Computed values

Calculations on Mg2In2IBr3Cl2 (Fmmm) with MS2 (remark: doubtful: it includes the strain energy of another functional's geometry) yield an enthalpy of mixing ΔH$_{mix}$ from the P4/mmm end members MgInBr$_2$Cl and MgInI$_2$Cl of 6.853 meV/atom.